Calculated properties

With TASK, we obtain for interstitial oxygen near the interface between amorphous SiO2 and amorphous InGaZnO4 in model 2 (in amorphous InGaZnO4, 4.0 Å from interface 2, coordinated by 2 In and 1 Zn in charge state +2 and by 2 In and 1 Zn in charge state -2) (remark: one site in one model; shallow levels aren't counted; the defect moves or rebonds away from this site) a most stable defect charge state with the Fermi energy at the amorphous InGaZnO4 valence-band edge of 1 e and a stable charge state with the Fermi level at the conduction band minimum of a-InGaZnO4 of -2 e. Calculations on AlP (F-43m) with Be on 1.56% of the Al sites (3.8×10²⁰ cm⁻³) (periodic array of neutral dopants, at the undoped r2SCAN lattice, no spin-orbit coupling) with HSE06 on r2SCAN geometries (remark: not checked against measurements) yield a hole–dopant scattering potential (rms matrix element × cell volume) for states 0.50 Å⁻¹ apart and 0.12 eV from the band edge of 33 eV Å³. Calculations on the reaction O-SiH2(NHtBu)* + H2O → O-SiH2(OH)* + tBuNH2 (co-reactant's ligand exchange; following O-H* + SiH2(NHtBu)2 → O-SiH2(NHtBu)* + tBuNH2; the grafted Si is bonded to two O of the surface) on hydroxylated monoclinic HfO2(-111), with 2.3 terminal OH and 2.3 bridging OH per nm² (1.31 nm² cell) with r2SCAN+rVV10 yield a difference in zero-point energy between the transition state and the adsorbed state of -0.04 eV, a change in the transition-state energy on including ZPE, versus separated reactants of 0.09 eV and a zero-point vibrational energy (ZPVE) correction to the adsorption energy of the reactant before it reacts of 0.12 eV. With ωB97M-V//ωB97X-D3(BJ), we obtain for the gas-phase dissociative ionization e⁻ + CrO2H(NMe2) → CrO2(NMe2)⁺ + H + 2 e⁻ (remark: not checked against measurements; unsure, as CCSD(T) disagrees; the double hybrid and the other functionals disagree; spin-contaminated) a thermochemical onset at 0 K of 11.06 eV. Calculations on a C atom (bonded to 3 H and Ga, and to W of the surface; one of 2 alike) of intact adsorbed GaMe3 on bare (110)-oriented tungsten surface (surface coverage 0.88 nm⁻²) with RPBE ΔSCF on r2SCAN+rVV10 geometries (remark: not checked against measurements; at best metastable, as a reacted form is lower) yield a chemical shift ΔEb of the C 1s core level, vacuum-referenced by adding the adsorbate-free surface's work function, relative to C bound to 3 H and Ga in an isolated Ga(CH3)3 molecule of -1.42 eV. With HSE06 on r2SCAN geometries, we obtain for an O atom (of a hydroxyl; neighbours In at 2.28 Å (which has 6 O), In at 2.36 Å (6 O), In at 2.53 Å (4 O); H at 0.995 Å; 0.99 Å from the defect) at interstitial H (charge -1; as a hydroxyl; nearest metals In at 2.4 Å, In at 2.7 Å, In at 2.7 Å, In at 2.8 Å and Zn at 2.8 Å) in amorphous In-Zn oxide (In:Zn = 2:1) (remark: such values missed their lab check; a learned potential made the glass; the structure isn't a minimum in HSE06; it may ionize in a larger cell; metals trap two of the electrons, and in HSE06 such forms are almost never as stable as charge +1) an oxygen-17 quadrupolar coupling C_Q of -4.79 MHz and an asymmetry ηQ of the quadrupole coupling tensor of 0.45. With r2SCAN+rVV10, we obtain for initially bare cubic TaN(100), after replacing 10.4 N per nm² by 2 O each (0.77 nm² cell) (remark: a rebuilt layer, which a real surface needn't reach; from a provisional projection; r2SCAN+rVV10's magnetism here may be an artefact; the slab may be too thin; the starting surface has a lower form) an average Ta-N back-bond ICOHP before surface modification (bonds that stay intact, surface Ta that receives 1 added O) of -3.31 eV and an ICOHP_avg,after of retained Ta–N back bonds for surface Ta coordinated by 1 added O of -3.53 eV. With B3LYP-D4/C-PCM, we obtain for transition state 2 for oxidative attack of aqueous Br2 on the Ga-N bond of the GaN model cluster GaCl2(H2O)-NH2 (3 further explicit waters, etchant at 1 mol/L, multistep oxidation; at this point: Br-Br breaks) (remark: the vibrations don't confirm a saddle) a distance between the central Ga and the leaving N of 2.004 Å and a magnitude of the imaginary wavenumber of 27 1/cm. Calculations on a free-standing (110) film of 4 cation layers cut from rutile (P42/mnm) TiO2 (2×1 cell, with 1 × (O replaced by 2 Cl) on each face per 38 Å² cell) with one-shot HSE06 on r2SCAN+rVV10 orbitals and geometries (remark: not checked against measurements; one-shot gaps come out too wide in this compound; the k-mesh can miss a band edge) yield an EA (average of both surfaces) of 4.96 eV and a theoretical band gap (counting any surface states) of 4.03 eV. With HSE06 hybrid DFT, we obtain for Cr on the Al site in sapphire (alumina) (charge +1, spin 1, about C1 symmetry, nucleus: Cr with 6 O at 1.84 to 1.96 Å, part of the defect and with the most spin) (remark: not checked against measurements) a chromium-53 nuclear quadrupole coupling constant (NQCC) of -37.8 MHz and an asymmetry of the EFG tensor of 0.33. Calculations on an O atom (bonded to 1 In, 1 Ga and 2 Zn; 3.15 Å from the defect) at interstitial H (charge -1; as H on metal; nearest metals In at 1.9 Å, In at 2.5 Å, In at 2.5 Å, Zn at 2.5 Å and Ga at 2.7 Å) in amorphous indium gallium zinc oxide with an atomic ratio of In:Ga:Zn = 2:1:3 with r2SCAN meta-GGA (remark: such values missed their lab check; a learned potential made the glass; usually not the lowest form at this charge) yield an oxygen-17 quadrupolar coupling C_Q of -2.15 MHz and an asymmetry ηQ of the quadrupole coupling tensor of 0.76. With r2SCAN meta-GGA, we obtain for anatase TiO2 (I41/amd) doped with Ce on 6.25% of the Ti sites (1.8×10²¹ cm⁻³) (neutral dopants in a periodic supercell, undoped r2SCAN lattice parameters, without SOC) (remark: not checked against measurements) a dopant-induced VB edge shift (host-core reference) of -0.036 eV, a remaining spectral weight at the top of the valence band of 92 %, a Ce contribution to the valence band maximum of 3.0 %, a change in CBM energy due to doping, with the host atom cores as reference of 0.022 eV, an unfolded spectral weight of the conduction band minimum of 85 % and a percentage contribution of cerium to the conduction band minimum (CBM) of 0.2 %. With ωB97M-V/SMD//B3LYP-D4, we obtain for cleavage of the Ti–N bond in TiF3-NH2 by HO2⁻ in aqueous solution, the O-O bond of the attacking HO2⁻ staying whole, TiF3-NH2 modelling oxidized Ti nitride surfaces (3 added explicit waters, c(etchant) = 1 mol/L, via initial addition of the new group to the metal) (remark: this method missed its lab check; the metal has fewer neighbors than in many solids, so may react far more easily than its film; the metal may hold too few waters; ωB97M-V's barriers on metals are below measured ones) a Gibbs free energy of activation ΔG‡ at 25 °C for the greatest climb from the reactants or any previously reached minimum of 38.4 kJ/mol and a log10 k (Eyring, per bond, k in s⁻¹, 25 °C, 1 M etchant) of 6.1. Calculations on an ordered monolayer of the phosphonic acid C18H39O3P (R-PO(OH)2 → RPO3H* + H*, R = octadecyl, H* on a surface anion) on clean GaN(10-10) surface (surface density 2.43 molecules per nm², 2 in each cell) with r2SCAN+rVV10 on rev-vdW-DF2 geometries (remark: this kind of calculation missed its lab check; such changes were mostly too negative; protons moved, so the layer isn't quite the equation's product) yield a work function shift relative to the uncoated surface, from the vacuum potential step in the absence of band bending of 0.80 eV. With RPBE ΔSCF on r2SCAN+rVV10 geometries, we obtain for a Si atom (in C4H12NSi; bonded to N and 2 C, and to 3 Ta of the surface) of reacted SiMe2(NMe2)2 (split into C4H12NSi (on Ta), C2H5N (on Ta) and H (on Ta)) on bare (110)-oriented tantalum surface (surface coverage 0.81 nm⁻²) (remark: its lab check passed, but had no case like this; other products may be lower) a Si 2p3/2 binding energy (referenced to the Fermi level, calibrated to one measured line) of 100.21 eV. Calculations on the gas-phase oxygen transfer Ir(hfac)(CO)2 + N2O → IrO(hfac)(CO)2 + N2 (hfac: hexafluoroacetylacetonate) with ωB97X-D3(BJ) yield a TS entropy at 298 K and 1 bar relative to separated reactants (singlet pathway, step 2 of 2) of -133.4 J/(mol K) and a ZPE contribution to ΔH‡ referenced to infinitely separated reactants (singlet channel, step 2 of 2) of -8.3 kJ/mol. With rev-vdW-DF2, we obtain for an interstitial fluorine impurity just beneath the (10-11) face of ruthenium (1.5 fluorine atoms per nm², in the most stable of the sites lying up to 2.15 Å under the surface) (remark: this method missed its lab check on pure metals) a fluorine incorporation energy for μ_F = E(HF) − ½ E(H2) (gas-phase references, negative if exothermic) of 6.05 eV and an energy referenced to fluorine adsorbed on the surface of 6.65 eV. Calculations on a Ga atom (neighbours O at 1.82, 1.83, 1.83 and 1.94 Å; nearest metal Ga at 3.00 Å; 3.17 Å from the defect) at interstitial H (charge +1; as a hydroxyl; nearest metals In at 2.5 Å, In at 2.6 Å, In at 2.7 Å, In at 2.7 Å and Ga at 3.2 Å) in amorphous indium-gallium oxide (2:1 In:Ga) with r2SCAN ΔSCF (remark: not checked against measurements; a learned potential made the glass; without the cell's charged background, about 0.2 eV higher per unit of positive charge) yield a ΔEB(Ga 2p) with respect to the pristine-film Ga average of 0.35 eV. Calculations on an additional O atom in a-Ti35Al15N50 (averaged over cells, most stable site half occupied in equilibrium with ideal triplet O2 gas) with PBEsol on rescaled r2SCAN geometries (remark: not checked against measurements; a most stable site has a host atom moved to another place, and a lower one may have been missed; a learned potential made the glass) yield a log10 of the gas pressure in bar at 25 °C of -158.1, a log10 of the gas pressure in bar at 100 °C of -124.4 and a log10 of the gas pressure in bar at 400 °C of -64.8. Calculations on zirconium atoms randomly occupying copper lattice sites in copper (space group Fm-3m) (N_defects/N_sites = 5.8/100) with DFT (PBEsol) yield an RMS atomic displacement from lattice sites of 0.13 Å and a max. principal strain vs. ideal crystal of equal volume, any cell, ±2 % points of 0.5 %. With ωB97X-D3(BJ), we obtain for the gas-phase adduct of Ta(CH3)2(NH2)Cl2 with NH3 preceding protonolysis to Ta(CH3)(NH2)2Cl2 and CH4 (spin singlet) a Ta-C internuclear distance for the bond broken in going from reactants to products of 2.20 Å, a Mayer bond index of the Ta-C bond that the reaction cleaves of 1.03, a H-N internuclear distance for the bond broken in going from reactants to products of 1.01 Å, a Mayer bond index of the H-N bond that the reaction cleaves of 0.96, a r_Ta–N (bond formed during the reaction) of 2.38 Å and a Ta-N Mayer bond order (bond formed by the reaction) of 0.39. With r2SCAN meta-GGA, we obtain for an O atom (bonded to 1 In and 2 Ga; to 1 In and 1 Ga without the defect; 2.79 Å from the defect) at an O vacancy (charge +2; the missing O was bonded to 4 Ga; nearest metals Ga at 2.2 Å, Ga at 2.3 Å, Ga at 3.1 Å, Ga at 3.1 Å and Ga at 3.1 Å) in amorphous indium-gallium oxide (1:5 In:Ga) (remark: such values missed their lab check; a learned potential made the glass; includes a lasting rearrangement of the glass) an oxygen-17 quadrupolar coupling C_Q of 6.63 MHz and an asymmetry ηQ of the quadrupole coupling tensor of 0.29. With r2SCAN + harmonic transition-state theory, we obtain for a near-interface Ge dangling bond with three Ge back-bonds at SiO2/Ge(001) (1.1 Å into the Ge from interface 2, total charge 0, reaction: Ge• + H2O → Ge-OH + H) (remark: one path at one site in one model; the released atom ends up bonded, not free; a higher saddle may be missing; only H's modes are counted, with one too many at the saddle; no tunnelling; not checked against measurements) a KIE (kH/kD) of the forward reaction at 125 °C of 3.1, a KIE (kH/kD) of the forward reaction at 400 °C of 1.8, a H/D KIE for the reverse step at 125 °C of 1.2 and a H/D KIE for the reverse step at 400 °C of 1.1. Calculations on the Li-F pair (Li_Zn–F_i) in IGZO (space group P2/m) (Ga and Zn ordered in rows, charge -1, spin 1/2, about C1 symmetry, nucleus: Zn with 5 O at 1.97 to 2.12 Å, 2.12 Å from the atom with the most spin) with DD-PBE0 on HSE06 geometries yield an eQV_zz/h (⁶⁷Zn) of 11.3 MHz and an atomic spin population (Voronoi partitioning) of -0.001 electrons.